Computed values

At the r2SCAN+rVV10 level, the reaction Hf* + 4 Cl* + 4 CH3SH(g) → Hf vacancy + Hf(SCH3)4(g) + 4 HCl(g) at a top Hf atom (originally bonded to 4 O and 3 Cl) on chlorinated m-HfO$_2$($\bar{1}$11), Cl areal density 9.2 × 10¹⁴ cm⁻² (1.31 nm² cell) (remark: this method missed its lab check on which materials etch; includes the strain of a crowded layer; may include a rearrangement of the surface) shows a ΔE$_{rxn}$ per atom removed (overall reaction) of 4.37 eV.
At the r2SCAN+rVV10//rev-vdW-DF2 level, SiH$_3$CH$_3$(ads) → CH$_3$(ads) + SiH$_3$(ads) on Si-terminated WSi$_2$(112) (tetragonal phase) precovered with 4.0×10¹⁴ N(CH$_3$)$_2$ per cm² (1.24 nm² cell) (remark: not checked against measurements) shows a surface reaction energy ΔE, each adsorbate in its own cell of -0.57 eV.
At the DD-r2SCAN level, Ni at the Ti position (Ni$_\text{Ti}$) in tetragonal SrTiO$_3$ (space group I4/mcm, No. 140) (net spin 1 μB at charge -1 and 2 μB at charge -2) (remark: one charge is never the lowest (negative U); the carrier changes its orbital on the way; depends on the cell's size; may include a distortion of the host itself; such barriers missed their lab check, and real ones can be far lower) shows a classical barrier to electron trapping by the defect in charge state -1, from configuration-coordinate curves of 0.44 eV, a ΔE$_b$ for e⁻ capture (Marcus), initial charge state -1 of 0.57 eV and a Marcus barrier for hole capture in charge state -2 of 0.01 eV.
According to LC-ωPBE, an O vacancy near the interface of amorphous HfO2 on amorphous SiO2 (model 2) (5.3 Å into the amorphous SiO2 from interface 1, total charge 0, reaction: Si-Si + a free H atom → Si• + H-Si, or a bridge of H) (remark: one path at one site in one model; not checked against measurements) has an initial-state energy referenced to the neutral site and a free hydrogen atom of 0.08 eV, a transition-state energy with respect to the separated neutral site and free H atom of 0.22 eV and a final-state total energy relative to the neutral site and atomic H in vacuum of -1.62 eV.
At the RPBE level, a Si dangling bond (backed by three Si, a centre of the Pb family) near the interface of SiO$_2$/Si(001) interface (0.9 Å into the Si from interface 1, total charge 0, reaction: Si• + H2 → Si-H + H) (remark: one path at one site in one model; the released atom ends up bonded, not free; the products have a lower arrangement; the same calculation in HSE06 missed its lab check) shows a reverse reaction barrier of 0.14 eV and a ΔE = E$_{final}$ − E$_{initial}$ of 0.24 eV.
At the LAK on r2SCAN geometries level, an O atom (of a hydroxyl; neighbours Zn at 1.94 Å (which has 4 O), Zn at 1.97 Å (4 O), Zn at 2.40 Å (4 O); H at 1.014 Å; 1.01 Å from the defect) at interstitial H (charge +1; as a hydroxyl; nearest metals Zn at 2.3 Å, Zn at 2.4 Å, Zn at 2.5 Å, Zn at 2.6 Å and Zn at 3.1 Å) in amorphous In-Zn-O with In:Zn = 1:5 (remark: such values missed their lab check; a learned potential made the glass; the sign means little, as η is near 1) shows a ¹⁷O quadrupolar coupling constant C_Q of 3.71 MHz and an EFG asymmetry parameter η of 0.97.
At the r2SCAN level, an O vacancy with added 2 F near the interface of Al-doped HfO2/SiO2 on Si(001) (0.5 Å into the amorphous SiO2 from interface 2, the first interface of SiO2 with HfO2) (remark: one site in one model; not checked against measurements) shows an E(products) − E(reactants) for passivation by atom exchange with molecular F$_2$, with ε$_F$ at silicon midgap of -8.79 eV and a passivation reaction energy (negative if exothermic) from 2 HF, releasing H2 (Fermi level at mid-gap of Si) of -3.15 eV.
According to PBEsol, a rocksalt-structured MgO/ZnO superlattice with (001) interfaces (2 and 1 cation planes in turn, stress-free, space group I4/mmm) (remark: not checked against measurements) has a calculated band-gap energy of 2.36 eV.
According to r2SCAN, the recoil ejection of H from the surface of HCl-modified H:Si$_{0.5}$Ge$_{0.5}$(100)-(2×1) (4.9 added HCl/nm², originally one H per dimer atom) (kick along the outward normal to the H atom, which has 1 H-Ge bond to the surface and lies 1.98 Å below the highest atom, 1.22 nm² cell at 0 K) (remark: not checked against measurements) has an energy required to fully detach neutral H without re-optimisation of any atomic positions of 3.25 eV.
At the optB88-vdW//rev-vdW-DF2 level, CH3CH2I adsorbed on Rh(111) precovered with 3.0 PF3 per nm² (1.01 nm² cell) (remark: the same calculation in rev-vdW-DF2 missed its lab check on clean surfaces) shows a ΔE$_{ads}$ (negative for stable adsorption) of -1.47 eV and an E$_{ads}$ − E$_{ads}$(clean surface), positive if weaker of -0.15 eV.
At the r2SCAN level, N at the O position (N$_\text{O}$) in anatase TiO$_2$ (net spin 2 μB at charge +3 and 1 μB at charge +2, in a metastable form at charge +3) (remark: one charge is never the lowest (negative U); a lower electronic state was found; one vibration describes it poorly; from an extrapolated curve; such barriers missed their lab check, and real ones can be far lower) shows a ΔE$_b$ for e⁻ capture (Marcus), initial charge state +3 of 0.08 eV.
According to r2SCAN+rVV10, the reaction Si-N + HCl → Si-Cl + H-N of one molecule with one Si-N bond in hydrogenated amorphous silicon carbonitride (SiCN:H) with 21% H (modelled as Si46N32C26H28) (at one 1.79 Å bond picked for a low product, with the attacked Si bonded to 1 H and 3 N, and the leaving N to 3 Si at angles of 89° and 120° to the bond, with the molecule beside it, before it reacts) (remark: the glass is a bond-switching model) has an interatomic distance from the attacked Si center to the leaving-group N of 1.79 angstrom, a separation between the Si under attack and the incoming molecule's Cl of 3.86 angstrom, a separation between the incoming molecule's Cl and the transferred H of 1.36 angstrom and a distance between the leaving N and the transferred H of 4.36 angstrom.
At the PBEsol on HSE06 geometries level, a defect pair of Ga at the Si position and Cu at an interstitial site (Ga$_\text{Si}$–Cu$_\text{i}$) in alpha-quartz SiO$_2$ (charge -1, spin 1/2, about C1 symmetry) (remark: this charge is never the stable one) shows a total copper spin population of 0.36 electrons, a total gallium spin population of 0.00 electrons, a total oxygen spin population of 0.45 electrons and a total silicon spin population of 0.19 electrons.
According to HSE06, Au at the Ge position (Au$_\text{Ge}$) in Ge$_4$Se$_3$S (space group P$\bar{1}$, No. 2) (an ordered alloy, on the 2i site with 1 S + 2 Se neighbours at a mean 2.53 Å) has a r$_{min}$(Au–S), charge state q = 0 of 2.34 angstrom, an Au displacement from the ideal lattice site, charge state 0 of 0.87 angstrom, a r$_{min}$(Au–S), charge state q = -1 of 2.41 angstrom, an Au displacement from the ideal lattice site, charge state -1 of 0.89 angstrom, a r$_{min}$(Au–Ge), charge state q = -3 of 2.52 angstrom and an Au displacement from the ideal lattice site, charge state -3 of 0.34 angstrom.
At the r2SCAN on HSE06 geometries level, a defect pair of Mg at the Zr position and Si at the Zr position (Mg$_\text{Zr}$–Si$_\text{Zr}$) in m-ZrO$_2$ (charge -1, spin 1/2, about C1 symmetry, nucleus: Zr with 7 O at 2.04 to 2.30 Å, 2.15 Å from the atom with the most spin) (remark: this charge is never the stable one; the isotropic part is numerically unsure by about 3 MHz; the isotropic part lacks core polarization; in a test radical the isotropic part was over 25% off the all-electron value) shows an a$_{iso}$(⁹¹Zr) of 8.85 MHz.
According to rev-vdW-DF2, the dissociation of adsorbed Al(CH$_3$)$_2$Cl into adsorbed Al(CH$_3$)Cl and CH$_3$ on mixed Al/Co-terminated CoAl(110) precovered with 14.3 aluminum atoms per nm² (0.91 nm² cell) (remark: this method missed its lab check on clean surfaces' barriers; the clean surface's value is doubtful) has a transition-state destabilization relative to the clean surface, both energies referenced to the gas (positive = less stable) of -0.22 eV.